First-principles data

Task: estimate the optB88-vdW//rev-vdW-DF2 result for HCp adsorbed on the ruthenium (10-11) surface (remark: the same calculation in rev-vdW-DF2 missed its lab check on binding energies; some starts fell apart, so it may be short-lived).
Answer: Gibbs free energy change on adsorption (harmonic) at 200 °C and 10 Pa -1.18 eV, Gibbs free energy change on adsorption (harmonic) at 300 °C and 10 Pa -0.89 eV and Gibbs free energy change on adsorption (harmonic) at 400 °C and 10 Pa -0.60 eV

Q: What does rev-vdW-DF2 give for EtCpH adsorbed on Ni-terminated δ-Ni2Si(100) (axes b < a < c) (EtCpH: 1-ethylcyclopentadiene) (remark: this method missed its lab check on binding energies)?
A: The Gibbs free energy change on adsorption (harmonic) at 200 °C and 10 Pa is -0.79 eV, the Gibbs free energy change on adsorption (harmonic) at 300 °C and 10 Pa is -0.49 eV and the Gibbs free energy change on adsorption (harmonic) at 400 °C and 10 Pa is -0.20 eV.

Task: estimate the rev-vdW-DF2 result for N2 adsorbate on IrSi(011) with Si termination, indexed with axes b < a < c (remark: this method missed its lab check on binding energies).
Answer: Gibbs free energy change on adsorption (harmonic) at 200 °C and 10 Pa 0.75 eV, Gibbs free energy change on adsorption (harmonic) at 300 °C and 10 Pa 0.92 eV and Gibbs free energy change on adsorption (harmonic) at 400 °C and 10 Pa 1.09 eV

Task: estimate the RPBE//rev-vdW-DF2 result for the MoI4 adsorbate on Mo(321) (remark: the same calculation in rev-vdW-DF2 missed its lab check on binding energies; some starts fell apart, so it may be short-lived).
Answer: Gibbs free energy change on adsorption (harmonic) at 200 °C and 10 Pa -3.06 eV, Gibbs free energy change on adsorption (harmonic) at 300 °C and 10 Pa -2.77 eV and Gibbs free energy change on adsorption (harmonic) at 400 °C and 10 Pa -2.47 eV

Q: What does r2SCAN+rVV10//rev-vdW-DF2 give for SiCl3F on Ni/Si-terminated NiSi(111) (remark: the same calculation in rev-vdW-DF2 missed its lab check on binding energies)?
A: The Gibbs free energy change on adsorption (harmonic) at 200 °C and 10 Pa is 0.79 eV, the Gibbs free energy change on adsorption (harmonic) at 300 °C and 10 Pa is 1.03 eV and the Gibbs free energy change on adsorption (harmonic) at 400 °C and 10 Pa is 1.26 eV.

Q: What does RPBE//rev-vdW-DF2 give for the BH2Br adsorbate on W(110) (remark: the same calculation in rev-vdW-DF2 missed its lab check on binding energies)?
A: The Gibbs free energy change on adsorption (harmonic) at 200 °C and 10 Pa is -1.02 eV, the Gibbs free energy change on adsorption (harmonic) at 300 °C and 10 Pa is -0.75 eV and the Gibbs free energy change on adsorption (harmonic) at 400 °C and 10 Pa is -0.49 eV.

Task: estimate the r2SCAN+rVV10//rev-vdW-DF2 result for AlHF2 on the Al-terminated (110) surface of Al3Ti (remark: the same calculation in rev-vdW-DF2 missed its lab check on binding energies).
Answer: Gibbs free energy change on adsorption (harmonic) at 200 °C and 10 Pa -0.83 eV, Gibbs free energy change on adsorption (harmonic) at 300 °C and 10 Pa -0.57 eV and Gibbs free energy change on adsorption (harmonic) at 400 °C and 10 Pa -0.31 eV

Q: What does optB88-vdW//rev-vdW-DF2 give for NiI2 adsorbed on Al/Ni-terminated NiAl(110) (remark: the same calculation in rev-vdW-DF2 missed its lab check on binding energies)?
A: The Gibbs free energy change on adsorption (harmonic) at 200 °C and 10 Pa is -2.16 eV, the Gibbs free energy change on adsorption (harmonic) at 300 °C and 10 Pa is -1.88 eV and the Gibbs free energy change on adsorption (harmonic) at 400 °C and 10 Pa is -1.61 eV.

Q: What does rev-vdW-DF2 give for SiCl3F(ads) on the mixed Mo–Si termination of tetragonal MoSi2(110) (remark: this method missed its lab check on binding energies)?
A: The Gibbs free energy change on adsorption (harmonic) at 200 °C and 10 Pa is -0.54 eV, the Gibbs free energy change on adsorption (harmonic) at 300 °C and 10 Pa is -0.29 eV and the Gibbs free energy change on adsorption (harmonic) at 400 °C and 10 Pa is -0.05 eV.

Task: estimate the rev-vdW-DF2 result for SiF3CH3 on the Si-terminated (111) surface of CoSi2 (remark: this method missed its lab check on binding energies).
Answer: Gibbs free energy change on adsorption (harmonic) at 200 °C and 10 Pa 0.86 eV, Gibbs free energy change on adsorption (harmonic) at 300 °C and 10 Pa 1.08 eV and Gibbs free energy change on adsorption (harmonic) at 400 °C and 10 Pa 1.30 eV

Task: estimate the RPBE//rev-vdW-DF2 result for AlH3 on the Al-terminated (110) surface of Al3Ta (remark: the same calculation in rev-vdW-DF2 missed its lab check on binding energies).
Answer: Gibbs free energy change on adsorption (harmonic) at 200 °C and 10 Pa -0.51 eV, Gibbs free energy change on adsorption (harmonic) at 300 °C and 10 Pa -0.26 eV and Gibbs free energy change on adsorption (harmonic) at 400 °C and 10 Pa -0.02 eV

Task: estimate the rev-vdW-DF2 result for the Al(iPrAMD)(CH3)2 adsorbate on (110)-oriented CoAl with a mixed Al–Co outermost layer (iPr-amd: N,N'-diisopropylacetamidinate) (remark: this method missed its lab check on binding energies).
Answer: Gibbs free energy change on adsorption (harmonic) at 200 °C and 10 Pa 0.34 eV, Gibbs free energy change on adsorption (harmonic) at 300 °C and 10 Pa 0.71 eV and Gibbs free energy change on adsorption (harmonic) at 400 °C and 10 Pa 1.06 eV

Q: What does r2SCAN+rVV10//rev-vdW-DF2 give for Al(CH3)Cl2 adsorbed on Cu(111) (remark: the same calculation in rev-vdW-DF2 missed its lab check on binding energies)?
A: The Gibbs free energy change on adsorption (harmonic) at 200 °C and 10 Pa is -0.32 eV, the Gibbs free energy change on adsorption (harmonic) at 300 °C and 10 Pa is -0.07 eV and the Gibbs free energy change on adsorption (harmonic) at 400 °C and 10 Pa is 0.18 eV.

Task: estimate the r2SCAN+rVV10//rev-vdW-DF2 result for the CH3F adsorbate on Co(0001) (remark: the same calculation in rev-vdW-DF2 missed its lab check on binding energies).
Answer: Gibbs free energy change on adsorption (harmonic) at 200 °C and 10 Pa 0.67 eV, Gibbs free energy change on adsorption (harmonic) at 300 °C and 10 Pa 0.87 eV and Gibbs free energy change on adsorption (harmonic) at 400 °C and 10 Pa 1.05 eV

Q: What does optB88-vdW//rev-vdW-DF2 give for SiHI3* on mixed Ru/Si-terminated RuSi(110) (CsCl structure) (remark: the same calculation in rev-vdW-DF2 missed its lab check on binding energies)?
A: The Gibbs free energy change on adsorption (harmonic) at 200 °C and 10 Pa is 0.22 eV, the Gibbs free energy change on adsorption (harmonic) at 300 °C and 10 Pa is 0.50 eV and the Gibbs free energy change on adsorption (harmonic) at 400 °C and 10 Pa is 0.76 eV.

Q: What does rev-vdW-DF2 give for NiI2 on the Si-terminated (111) surface of NiSi2 (remark: this method missed its lab check on binding energies)?
A: The Gibbs free energy change on adsorption (harmonic) at 200 °C and 10 Pa is -2.23 eV, the Gibbs free energy change on adsorption (harmonic) at 300 °C and 10 Pa is -1.96 eV and the Gibbs free energy change on adsorption (harmonic) at 400 °C and 10 Pa is -1.69 eV.